First-principles data

Calculations on Mo substituting for Ti (site 1 of 2) in D024 TiPt3 (#194) (1/8 substitution) with WC yield a density of states within about 0.4 eV of the Fermi energy of 0.623 states/eV per atom. With GGA-PBEsol, we obtain for a (110) thin film of ScCuSe2 (~11 Å thick, indexed on the ordered crystal's axes, outermost Se replaced by Te) a mean nearest-neighbor separation of 2.437 Å, a vertical distance between the top and bottom atoms of 10.93 Å and a nearest-neighbour distance from a substitution site to the rest of the slab of 2.507 Å. Calculations on BaZn2AsSb (#129) with HSE06 yield a calculated bandgap of 0.0 eV. With WC, we obtain for Ti2RuRh (Fm-3m) a calculated bandgap of 0.0 eV. Calculations on B4C2SeS (#82) with r²SCAN yield an optical absorption threshold at 10 per micron of 4.284 eV, an optical reflectance for 589 nm light of 24.03 %, a refractive index at 589 nm of 2.923, an imaginary part of the refractive index at 589 nm of 0.005, a refractive index at 193 nm of 4.055 and an imaginary part of the refractive index at 193 nm of 2.184. With GGA-PBEsol, we obtain for the (111) surface of CmPd3 (Pm-3m) (9.4 Å film) (remark: not the ground state) a density of states within about 0.2 eV of the Fermi energy of 0.393 states/eV per atom, a spin polarization around the Fermi energy of 17.04 % and a maximum local spin moment of 6.638 μ_B. With vdW-DF3-opt2, we obtain for Y4AgZn (P4/mmm) a density of states within about 0.2 eV of the Fermi energy of 1.443 states/eV per atom. With r²SCAN, we obtain for a neutral Fe-site vacancy in Cr2FeGaN (#123) (simulation box of 30 atoms) (remark: doubtful: the cell may not be fully relaxed) a maximum change in position of a host atom of 0.155 Å. With N12-SX, we obtain for CsAgCdTe2 (#119) a calculated bandgap of 1.8 eV. With HISS, we obtain for Hf2Zn3 (#63) a calculated bandgap of 0.0 eV. With GGA-PBEsol, we obtain for a neutral Ca vacancy in CaAu (Cmcm) (24-atom cell) a density of states within about 0.4 eV of the Fermi energy of 0.479 states/eV per atom. With PET-OMat-S (machine-learned potential), we obtain for Zr5Te3S (Cm) a polycrystalline shear modulus in the Voigt-Reuss-Hill approximation of 40.47 GPa, a modulus of elasticity (Hill average) of 101.4 GPa, a largest normal-mode wavenumber at the simulation cell's Brillouin-zone center of 277.9 1/cm, a Zr5Te4–Zr5S4 mixing energy (I4/m endmembers as reference) of 12.39 meV/atom, a Poisson's ratio (Hill) of 0.253 and a polycrystalline longitudinal sound velocity of 4.284 km/s. Calculations on a neutral Hf-on-Cu antisite defect in Hf5CuSb3 (#193) (relative to the pure elements, supercell of 36 atoms) with PET-OMat-S (machine-learned potential) yield a formation energy E_f of 2.6 eV. Calculations on a (001) slab of CeTeCl (#129) (t_film = 8.1 Å) with PET-OMat-S (machine-learned potential) yield a specific surface energy of 0.3 J/m2. Calculations on the neutral In self-interstitial in ZrPtIn5 (#123) (simulation box of 28 atoms) with GGA-PBEsol yield a density of states within about 0.4 eV of the Fermi energy of 0.486 states/eV per atom. With HSE12s, we obtain for TaW5 (#12) a density of states within about 0.2 eV of the Fermi energy of 0.273 states/eV per atom.